DFT results

Task: estimate the PET-MAD-S 1.6 (machine-learned potential) result for Ta2Mo4C5 (P1).
Answer: shear modulus (VRH average) 112.5 GPa, VRH Young's modulus 285.6 GPa, highest phonon frequency at q = 0 for the cell used in the calculation 728.7 cm^-1, mixing energy relative to Mo6C5 and Ta6C5 in the C2/m structure -0.466 meV atom⁻¹, Poisson's ratio (Voigt–Reuss–Hill average) 0.269 and longitudinal sound speed in the polycrystalline material 5.824 km/s

Task: estimate the PET-MAD-S 1.6 (machine-learned potential) result for La4Ir8Si7Ge (I-42m).
Answer: shear modulus (VRH average) 55.54 GPa, VRH Young's modulus 146.9 GPa, highest phonon frequency at q = 0 for the cell used in the calculation 361.4 cm^-1, mixing energy relative to LaIr2Ge2 and LaIr2Si2 in the P4/nmm structure -4.066 meV atom⁻¹, Poisson's ratio (Voigt–Reuss–Hill average) 0.322 and longitudinal sound speed in the polycrystalline material 4.376 km/s

Q: What does PET-OMAD-S (machine-learned potential) give for GeSi7C7Sn (R3m)?
A: The shear modulus (VRH average) is 90.85 GPa, the VRH Young's modulus is 231.2 GPa, the stiffness matrix element C11 is 324.3 GPa, the stiffness matrix element C12 is 85.41 GPa, the stiffness matrix element C13 is 97.47 GPa and the stiffness matrix element C33 is 312.7 GPa.

Q: What does PET-OMat-S (machine-learned potential) give for HfTaSb2 (P2_1)?
A: The shear modulus (VRH average) is 51.72 GPa, the VRH Young's modulus is 136.0 GPa, the highest phonon frequency at q = 0 for the cell used in the calculation is 202.3 cm^-1, the mixing energy relative to HfSb and TaSb in the P213 structure is 2.905 meV atom⁻¹, the Poisson's ratio (Voigt–Reuss–Hill average) is 0.315 and the longitudinal sound speed in the polycrystalline material is 4.023 km/s.

Q: What does DFT-r2SCAN give for Ca3SiO (Pm-3m)?
A: The shear modulus (VRH average) is 55.92 GPa, the VRH Young's modulus is 130.9 GPa, the stiffness matrix element C11 is 143.9 GPa, the stiffness matrix element C12 is 27.33 GPa, the stiffness matrix element C44 is 54.40 GPa and the Poisson's ratio (Voigt–Reuss–Hill average) is 0.170.

Q: What does PET-MAD-S 1.6 (machine-learned potential) give for Si5Ge4Sn (C2)?
A: The shear modulus (VRH average) is 45.34 GPa, the VRH Young's modulus is 112.7 GPa, the Poisson's ratio (Voigt–Reuss–Hill average) is 0.243 and the hardness (Vickers, empirical estimate) is 6.846 GPa.

Task: estimate the MACE-MPA-0+D3(BJ) (machine-learned potential) result for ScSb5Se3Te6 (Cm).
Answer: shear modulus (VRH average) 17.74 GPa, VRH Young's modulus 44.70 GPa and Poisson's ratio (Voigt–Reuss–Hill average) 0.260

Q: What does PET-OMat-S (machine-learned potential) give for La2InGa (Fm-3m)?
A: The shear modulus (VRH average) is 18.73 GPa, the VRH Young's modulus is 49.80 GPa, the stiffness matrix element C11 is 59.42 GPa, the stiffness matrix element C12 is 43.18 GPa, the stiffness matrix element C44 is 32.43 GPa and the Poisson's ratio (Voigt–Reuss–Hill average) is 0.329.

Q: What does SevenNet-0 (machine-learned potential) give for Bi2AlGaO6 (Pcc2)?
A: The shear modulus (VRH average) is 37.81 GPa, the VRH Young's modulus is 98.07 GPa, the highest phonon frequency at q = 0 for the cell used in the calculation is 721.0 cm^-1, the mixing energy relative to BiGaO3 and BiAlO3 in the Pcca structure is 4.691 meV atom⁻¹, the Poisson's ratio (Voigt–Reuss–Hill average) is 0.297 and the longitudinal sound speed in the polycrystalline material is 4.279 km/s.

Task: estimate the SevenNet-l3i5 (machine-learned potential) result for InB3P2As2 (Amm2).
Answer: shear modulus (VRH average) 35.44 GPa, VRH Young's modulus 95.75 GPa, Poisson's ratio (Voigt–Reuss–Hill average) 0.351 and hardness (Vickers, empirical estimate) 5.352 GPa

Q: What does DFT-PBEsol give for trigonal K2GeF6?
A: The shear modulus (VRH average) is 12.85 GPa, the VRH Young's modulus is 33.74 GPa, the stiffness matrix element C11 is 62.22 GPa, the stiffness matrix element C12 is 21.86 GPa, the stiffness matrix element C13 is 14.87 GPa and the stiffness matrix element C33 is 47.11 GPa.

Task: estimate the SevenNet-0 (machine-learned potential) result for GaAlSe3 (R3c).
Answer: shear modulus (VRH average) 14.01 GPa, VRH Young's modulus 39.51 GPa, stiffness matrix element C11 106.2 GPa, stiffness matrix element C12 85.17 GPa, stiffness matrix element C13 44.54 GPa and stiffness matrix element C33 102.6 GPa

Q: What does DFT-r2SCAN give for HAlSeO5 (C2/c)?
A: The shear modulus (VRH average) is 56.29 GPa, the VRH Young's modulus is 137.9 GPa, the Poisson's ratio (Voigt–Reuss–Hill average) is 0.225, the longitudinal sound speed in the polycrystalline material is 6.540 km/s, the polycrystalline transverse sound velocity is 3.894 km/s and the θD from elastic constants is 587.0 K.

Q: What does PET-OMat-S (machine-learned potential) give for Mn3SiGe (R-3m)?
A: The shear modulus (VRH average) is 77.70 GPa, the VRH Young's modulus is 195.5 GPa, the stiffness matrix element C11 is 284.6 GPa, the stiffness matrix element C12 is 128.8 GPa, the stiffness matrix element C13 is 43.65 GPa and the stiffness matrix element C33 is 236.6 GPa.

In the lab, ZnTe (F-43m) shows a shear modulus of 23.5 GPa and a Young's modulus of 61.1 GPa.
Task: estimate the r2SCAN+rVV10 result for ZnTe (P4/nmm).
Answer: shear modulus (VRH average) 14.55 GPa, VRH Young's modulus 35.83 GPa, stiffness matrix element C11 77.90 GPa, stiffness matrix element C12 5.51 GPa, stiffness matrix element C13 12.35 GPa and stiffness matrix element C33 19.62 GPa

Q: What does SevenNet-l3i5 (machine-learned potential) give for Ta4CoSi (P4/mcc)?
A: The shear modulus (VRH average) is 44.15 GPa, the VRH Young's modulus is 123.0 GPa, the stiffness matrix element C11 is 248.3 GPa, the stiffness matrix element C12 is 172.3 GPa, the stiffness matrix element C13 is 157.3 GPa and the stiffness matrix element C33 is 256.2 GPa.